DFT-r2SCAN run on Mg-Rh-Zn compound Mg2Rh3Zn (Cmmm, orthorhombic), (110) face finished: work function = 4.02 eV
RPA on RPBE's orbitals, for r2SCAN's lowest face run on RuIn2 (P4/mmm) finished: γ_RPA = 1.33 J/m^2
r2SCAN+U run on NaSr9Fe5Mo5O30 (C2, monoclinic) finished: formation energy from the elements = -2.49 eV/atom
r2SCAN+rVV10 run on CdAlSbSe (Pca21, orthorhombic) finished: density = 4.96 g/cm3, energy relative to competing phases = 12 meV atom⁻¹, cohesive energy (E_coh) = 3.13 eV/atom
DFT-r2SCAN run on ordered Mg0.8Hg0.2S (11-20) (R3m, rhombohedral) finished: depth of the conduction band minimum below the vacuum level in semilocal DFT = 4.06 eV, ionisation potential from a semi-local functional = 5.78 eV
learned potential, on a structure that it relaxed and DFT didn't run on Pd-Zn compound Pd4Zn (R-3m, rhombohedral), (0001) face finished: MLIP adsorption energy of H (MLIP-relaxed structure, no DFT relaxation) = -0.62 eV
an estimate of Ce³⁺'s light (r2SCAN+U ΔSCF and a learned potential's force constants) run on CaCuSF (P4/nmm, tetragonal) finished: estimated ΔE_Stokes(Ce³⁺) = 0.18 eV, est. emission FWHM per band (Ce³⁺ doublet, 300 K) = 165 meV
r2SCAN+rVV10 run on Ca3Cu2Ge3O12 (Ia-3d, cubic) finished: largest site-resolved magnetic moment = 1.06 μ_B, saturation magnetic polarisation J_s = 0.00 T, lowest energy among non-FM spin configurations, referenced to FM = -13 meV per magnetic atom
DFT-r2SCAN run on rubidium manganese bromide (Rb3MnBr5) (I4/mcm, tetragonal) (remark: the magnetic order is undecided) finished: largest site-resolved magnetic moment = 4.32 μ_B, saturation magnetic polarisation J_s = 0.00 T, lowest energy among non-FM spin configurations, referenced to FM = 0.0 meV per magnetic atom
DFT-r2SCAN run on Bi3SbS6 (10-3) (P21/m, monoclinic) finished: surface formation energy = 0.18 J/m^2
DFT-r2SCAN run on barium thulium telluride (BaTm2Te4) (Pnma, orthorhombic), (101) face finished: surface formation energy = 0.59 J/m^2
RPBE run on hafnium platinum germanide (HfPtGe) (Pnma, orthorhombic), (210) face finished: CO adsorption energy (RPBE) = -1.013 eV
DFT-r2SCAN run on RbPrB12Cl (Imm2, orthorhombic), spin-paired calculation finished: formation energy from the elements = -0.12 eV/atom
DFT-HSE06 run on HgZn3Se4 (P-43m) finished: theoretical electronic band gap = 1.66 eV
the study of a magnetic slab (r2SCAN) run on vanadium iron cobalt silicide (VFeCoSi) (F-43m, cubic) finished: m_surf − m_bulk for the most magnetic element = -0.42 μ_B
HSEsol run on lead cadmium aluminum telluride (Pb7CdAl16Te32) (I422, tetragonal) finished: theoretical electronic band gap = 1.15 eV
r2SCAN+rVV10 run on lanthanum scandium oxide (La3ScO6) (R-3, rhombohedral) finished: density = 5.66 g/cm3, energy relative to competing phases = 61 meV atom⁻¹, cohesive energy (E_coh) = 7.14 eV/atom
rev-vdW-DF2 run on niobium molybdenum sulfide (NbMoS4) (Pm, monoclinic) finished: density = 4.78 g/cm3, energy relative to competing phases = 9 meV atom⁻¹, D(E_F) = 0.46 per eV per atom
DFT-r2SCAN run on Ti2PtAl (I4/mmm) finished: net spin moment = 0.00 μB per atom
r2SCAN+U run on Li3NiMn3O8 (P-1) finished: shear modulus = 70 GPa, modulus of elasticity in tension = 174 GPa
DFT-r2SCAN run on B3 BeS (110) finished: depth of the conduction band minimum below the vacuum level in semilocal DFT = 3.11 eV, ionisation potential from a semi-local functional = 6.71 eV
DFT-r2SCAN run on strontium palladium oxide (SrPd3O6) (Cmmm, orthorhombic) finished: density = 6.89 g/cm3, energy relative to competing phases = -2 meV atom⁻¹, cohesive energy (E_coh) = 4.21 eV/atom, D(E_F) = 0.07 per eV per atom
DFT-r2SCAN run on Pd5Si2 (C2/c), (111) surface finished: non-dissociative H2O adsorption energy with the r2SCAN functional = -0.53 eV
r2SCAN+rVV10 run on rubidium gold sulfide (Rb4AuS) (R-3m, rhombohedral) finished: formation energy from the elements = -0.65 eV/atom